crystal & symmetry & functional & result \\
\hline
BiGa$_2$P & I$\bar{4}$2d & r2SCAN & density 6.22 g/cm³; energy above competing phases 60 meV/atom; cohesive energy 3.05 eV/atom \\
CsCl-type RhMg & - & PBEsol & density 7.21 g/cm³; energy above competing phases -37 meV/atom; states at Fermi level 0.57 per eV per atom \\
AlScMgO$_4$ & R3m & r2SCAN & density 3.54 g/cm³; energy above competing phases 54 meV/atom; cohesive energy 6.33 eV/atom \\
InMg$_2$N & P6$_3$/mmc & r2SCAN & density 4.34 g/cm³; energy above competing phases 52 meV/atom; cohesive energy 3.22 eV/atom; states at Fermi level 0.26 per eV per atom \\